Q: What does DFT-HSE06 give for tetragonal CsKCd2Cl4Br2 (I4/mmm) (remark: doubtful: the cell and its end members may not have kept one structure)?
A: The E_mix (ref. CsCdCl2Br and KCdCl2Br, both P4/mmm) is 1.104 meV atom⁻¹.